ScNbPt₂Sn₂ (I4̄2d) was studied in DFT (r2SCAN), where its density equals 10.19 g/cm³, its energy above competing phases equals -112 meV/atom and its cohesive energy equals 5.68 eV/atom.